Calculations on NiSc6Br10 (space group P-1) with r²SCAN+rVV10 yield a Ni 3d PDOS per atom integrated over occupied states of 8.7, a Ni 3d-band center vs. VBM (occupied states) of -2.54 eV, a Sc 3d PDOS per atom integrated over occupied states of 1.8, a Sc 3d-band center vs. VBM (occupied states) of -2.53 eV, a Br 4p PDOS per atom integrated over occupied states of 5.4 and a Br 4p-band center vs. VBM (occupied states) of -4.65 eV.

With r2SCAN, we obtain for AlIrO4 (space group Cmmm) an Al 3p PDOS per atom integrated over occupied states of 0.6, a DOS-weighted average of E − EF over occupied Al 3p states of -5.25 eV, an Ir 5d PDOS per atom integrated over occupied states of 6.4, a DOS-weighted average of E − EF over occupied Ir 5d states of -4.14 eV, an O 2p PDOS per atom integrated over occupied states of 4.9 and a DOS-weighted average of E − EF over occupied O 2p states of -4.21 eV.

With r2SCAN, we obtain for Mg3Al2 (space group P4132) an Al 3p PDOS per atom integrated over occupied states of 3.0 and a DOS-weighted average of E − EF over occupied Al 3p states of -3.37 eV.

With r²SCAN+U, we obtain for green phase BaLu2CuO5 a Cu 3d PDOS per atom integrated over occupied states of 9.2, a Cu 3d-band center vs. VBM (occupied states) of -3.63 eV, an O 2p PDOS per atom integrated over occupied states of 5.1 and an O 2p-band center vs. VBM (occupied states) of -2.19 eV.

Calculations on ZnBeCr4S8 (space group F-43m) with r2SCAN yield a Zn 3d PDOS per atom integrated over occupied states of 10, a Zn 3d-band center vs. VBM (occupied states) of -6.73 eV, a Cr 3d PDOS per atom integrated over occupied states of 4.7, a Cr 3d-band center vs. VBM (occupied states) of -2.11 eV, a S 3p PDOS per atom integrated over occupied states of 4.7 and a S 3p-band center vs. VBM (occupied states) of -3.02 eV.

With r²SCAN+U, we obtain for Ba4FeTa10O30 (space group Imm2) an O 2p PDOS per atom integrated over occupied states of 5.0 and an O 2p-band center vs. VBM (occupied states) of -3.34 eV.

Calculations on AgSeS2O8 (space group C2/m) with r²SCAN+rVV10 yield an Ag 4d PDOS per atom integrated over occupied states of 9.9, an Ag 4d-band center vs. VBM (occupied states) of -0.98 eV, a Se 4p PDOS per atom integrated over occupied states of 2.5, a Se 4p-band center vs. VBM (occupied states) of -4.89 eV, a S 3p PDOS per atom integrated over occupied states of 1.2 and a S 3p-band center vs. VBM (occupied states) of -7.03 eV.

With r²SCAN+rVV10, we obtain for Ag2SiTeS4 (space group P1) an Ag 4d PDOS per atom integrated over occupied states of 9.8, an Ag 4d-band center vs. VBM (occupied states) of -3.28 eV, a Si 3p PDOS per atom integrated over occupied states of 2.2, a Te 5s PDOS per atom integrated over occupied states of 1.9, a Te 5s-band center vs. VBM (occupied states) of -10.96 eV and a Te 5p PDOS per atom integrated over occupied states of 3.6.